Calculations on one Cl atom replacing one O atom in amorphous In-Ga-Zn oxide (In:Ga:Zn atomic ratio 5:1:3) (original O-site coordination: 1 Ga + 3 In at 1.88, 2.16, 2.18 and 2.23 Å, respectively) with DD-PBE0 (remark: a learned potential made the glass; not checked against measurements; one site in one model) yield a Fermi level, counted upwards from the conduction band minimum, at which the ion takes two electrons and parts into a neutral O vacancy and a distant ion (charge +1) of 0.14 eV.
With DD-PBE0, we obtain for one F atom replacing one O atom in amorphous In-Ga-Zn oxide (In:Ga:Zn atomic ratio 2:1:1) (site: O, original bond lengths: O–Zn 1.91 and 1.95 Å, O–In 2.18 and 2.28 Å) (remark: a learned potential made the glass; not checked against measurements; one site in one model) a Fermi level, counted upwards from the conduction band minimum, at which the ion takes two electrons and parts into a neutral O vacancy and a distant ion (charge +1) of 0.48 eV.